First-principles data

PBEsol run on CsI6Pb2Rb [No. 123] finished: lowest optical phonon frequency at Γ (imaginary shown as negative) = -30.28 cm⁻¹
GFN1-xTB (tight binding) run on NbS2, sheet, +6% biaxial strain in its plane finished: lowest optical phonon frequency at Γ (imaginary shown as negative) = 139.9 cm⁻¹
LDA run on CaClF [No. 216] finished: lowest optical phonon frequency at Γ (imaginary shown as negative) = 134.0 cm⁻¹, direction-averaged optical dielectric constant = 2.878, polarization-averaged long-wavelength refractive index = 1.696, linear birefringence (e-ray index minus o-ray index) = 0.000 [measured: CaClF (rorisite, P4/nmm): refractive index = 1.668 (at 589 nm, in the basal plane)]
PBE+D3(BJ) run on AsFRe [No. 187] finished: lowest optical phonon frequency at Γ (imaginary shown as negative) = -272.8 cm⁻¹
LDA run on Cl2IRb3 [No. 187], with the lattice vectors of K3Cl2I finished: lowest optical phonon frequency at Γ (imaginary shown as negative) = 61.64 cm⁻¹
PBEsol run on NiAs-type scandium monotelluride [No. 194], +3% biaxial strain parallel to (0001), zero out-of-plane strain finished: lowest optical phonon frequency at Γ (imaginary shown as negative) = 110.8 cm⁻¹
PBEsol run on antifluorite dipotassium selenide, +3% biaxial strain parallel to (001), zero out-of-plane strain finished: lowest optical phonon frequency at Γ (imaginary shown as negative) = 106.1 cm⁻¹, direction-averaged optical dielectric constant = 3.356, polarization-averaged long-wavelength refractive index = 1.832, linear birefringence (e-ray index minus o-ray index) = -0.001
PBE run on CsCl-type ruthenium monoaluminide, uniaxial [110] strain of +2.4%, laterally clamped finished: lowest optical phonon frequency at Γ (imaginary shown as negative) = 277.8 cm⁻¹
PBEsol run on AlBi2Ga [No. 123] finished: lowest optical phonon frequency at Γ (imaginary shown as negative) = -43.24 cm⁻¹
r²SCAN run on CaO2Sr [No. 166], under 4 GPa finished: lowest optical phonon frequency at Γ (imaginary shown as negative) = 150.9 cm⁻¹
PBEsol run on Ge2HfO6Ti [No. 38] finished: lowest optical phonon frequency at Γ (imaginary shown as negative) = -197.3 cm⁻¹, direction-averaged optical dielectric constant = 6.033, polarization-averaged long-wavelength refractive index = 2.456
PET-OMat-S (machine-learned potential) run on Fe2MnNi4Pt [No. 25] (remark: not the ground state) finished: lowest optical phonon frequency at Γ (imaginary shown as negative) = 108.6 cm⁻¹
PBE run on NbRu [No. 123], ε_[110] = +0.5%, uniaxial finished: lowest optical phonon frequency at Γ (imaginary shown as negative) = 132.3 cm⁻¹
LDA run on 2H-stannic sulfide, biaxially strained by -0.5% in the (0001) plane finished: lowest optical phonon frequency at Γ (imaginary shown as negative) = 206.9 cm⁻¹
MACE-MPA-0 (machine-learned potential) run on BaCaTi2O6 [Cmcm] finished: lowest optical phonon frequency at Γ (imaginary shown as negative) = -169.4 cm⁻¹
MACE-MPA-0 (machine-learned potential) run on Al2AsSb [No. 160], biaxially strained by +1.5% in the (0001) plane finished: lowest optical phonon frequency at Γ (imaginary shown as negative) = 59.68 cm⁻¹
PBE run on Hg2SSe [No. 160] finished: lowest optical phonon frequency at Γ (imaginary shown as negative) = 21.63 cm⁻¹
MACE-MPA-0 (machine-learned potential) run on Ta4FeTe4Se4 [F-43m] (remark: not the ground state) finished: lowest optical phonon frequency at Γ (imaginary shown as negative) = 56.13 cm⁻¹
PET-MAD-S 1.6 (machine-learned potential) run on Pb4S3Se [No. 166] finished: lowest optical phonon frequency at Γ (imaginary shown as negative) = 34.20 cm⁻¹
PET-OMat-S (machine-learned potential) run on Ga2NiPt [No. 123] finished: lowest optical phonon frequency at Γ (imaginary shown as negative) = 60.73 cm⁻¹
rev-vdW-DF2 run on MoSeTe3W [No. 156], under 1 GPa finished: lowest optical phonon frequency at Γ (imaginary shown as negative) = 27.92 cm⁻¹
PBE run on GeSe, sheet finished: lowest optical phonon frequency at Γ (imaginary shown as negative) = 75.05 cm⁻¹
PBE run on AsLi2PSr2 [No. 25] finished: lowest optical phonon frequency at Γ (imaginary shown as negative) = 69.37 cm⁻¹
PET-MAD-S 1.6 (machine-learned potential) run on AlAs2Ga5N4 [No. 156] finished: lowest optical phonon frequency at Γ (imaginary shown as negative) = 46.80 cm⁻¹